Calculated properties

1. hexagonal GaN, gallium-site niobium, net spin 0 μB at charge +2 and 1 μB at charge +1: HISS (remark: such barriers missed their lab check, and real ones can be far lower) non-radiative electron-capture barrier by Marcus theory, starting from charge state +2 0.19 eV, height of the crossing point above the initial-state minimum in the configuration coordinate diagram, hole capture at q = +1 1.15 eV, Marcus barrier for valence-band hole capture by the +1 charge state 1.11 eV
2. an isolated pair of neutral S and Cs atoms, lowest electronic state found, the interaction energy over the bare nuclei's repulsion: scalar-relativistic r2SCAN (remark: not checked against measurements) screening function at r = 2 Å 0.000191, screening function at r = 2.2 Å -0.000187, screening function at r = 2.4 Å -0.000420
3. bond cleavage in Ta(NH2)Cl2* yielding Ta(NH)Cl2* + H* on ε-TaN(10-11) terminated by N atoms: r2SCAN+rVV10//rev-vdW-DF2 (remark: this method puts whole depositions too far uphill) reaction energy E_rxn, non-interacting separate adsorbates -1.46 eV
4. SiO2/Si(110) stack, O atom (bonded to 2 Si at 1.66 to 1.68 Å with an angle of 120°; 1.5 Å from the defect's centre; 0.3 Å into the Si from the interface) at a Si vacancy (charge 0; 1.0 Å into the Si from the interface) in a stack: HSE06 (remark: one small model of the interface; atoms move off their sites) ground-state intrinsic atomic orbital charge q_IAO of O -0.91 e
5. gas-phase reaction IrF6 → IrF5 + F: a collision-limit estimate on PBE0-D3(BJ) (remark: not checked against measurements) upper bound on log10(k∞/s⁻¹) at 200 °C -14.9, upper bound on log10(k∞/s⁻¹) at 300 °C -9.0, upper bound on log10(k∞/s⁻¹) at 400 °C -4.9
6. α-cristobalite SiO2(101) with 4.9 single silanols per nm², etch step (*NH)(*O)2SiF + H2O(g) → (*NH)(*O)SiF(OH) + *OH (H2O breaking the Si-O back bond; NH in place of one of the site's O neighbours), 1.63 nm² cell: r2SCAN+rVV10 (remark: this method missed its lab check on barriers; a higher saddle may lie on the way) activation energy E_a with respect to the adsorbed reactant state 1.76 eV, TS energy relative to isolated reactants 1.07 eV, E_a (reverse) 1.14 eV
7. gas-phase reaction AlF3(NH3) → AlF3 + NH3: CCSD(T)//PBE0-D3(BJ) BDE at 298 K 162.9 kJ mol⁻¹
8. amorphous InGaZnO4 (a-InGaZnO4), O atom (bonded to 2 In, 1 Ga and 1 Zn; 3.14 Å from the defect) at an O vacancy holding two H (charge +2; as one H on metal and a hydroxyl; the missing O was bonded to 2 In and 1 Zn; nearest metals In at 2.0 Å, In at 2.3 Å, Zn at 2.7 Å, Ga at 3.4 Å and Ga at 3.6 Å): HSE06 on r2SCAN geometries (remark: such values missed their lab check; a learned potential made the glass; the structure isn't a minimum in HSE06) ¹⁷O QCC (C_Q) -2.65 MHz
9. bromine-terminated silicon (100) in the 2×1 reconstruction (one Br at each end of every dimer), one impact of a neutral 15 eV Ar atom, incident along the normal, aimed at a point 0.1 Å from the middle of the widest gap between the top atoms, on a line that passes 1.90 Å from Si 1.2 Å below the top and 0.15 Å from Si 2.5 Å below the top, slab at 0 K, at the moment of the greatest force on the projectile: r2SCAN (remark: not checked against measurements; one trajectory, not a mean) P.E. w.r.t. the resting slab and a non-interacting projectile 9.13 eV
10. TiO2 in the rutile structure with Zn on 1 of the Ti sites and H on 2 of the interstitial sites in 8 formula units, lowest arrangement found, stress-free, space group Cm: DD-PBE0 on r2SCAN+rVV10 geometries (remark: not checked against measurements) theoretical band gap 3.80 eV
11. (111) face of TiN with a complete NH adlayer in the bulk-continuation nitrogen sites, RuO4 adsorbed, 0.93 nm² cell: rev-vdW-DF2//r2SCAN+rVV10 (remark: not checked against measurements; a structure isn't fully relaxed; includes a rearrangement of the surface) E_ads of the molecule (negative = bound) -2.10 eV
12. the gas-phase reaction Si(NEtMe)4 + H2O → Si(NEtMe)3(OH) + HNEtMe: r2SCAN-D4//PBE0-D3(BJ) (remark: not checked against measurements) enthalpy change of the reaction at 298 K -43.6 kJ mol⁻¹